Simulation summary

[r²SCAN+D3(BJ)] ScBr2I (C2/m): bulk modulus K = 16 GPa
[DFT (PBEsol)] Mg2YSbO6 (R3): bulk modulus K = 146 GPa
[DFT (PBEsol)] K2PdSe2 (Cmc2_1): bulk modulus K = 30 GPa
[PET-OMat-S (machine-learned potential)] Hf2B3 (Cmcm): bulk modulus K = 217 GPa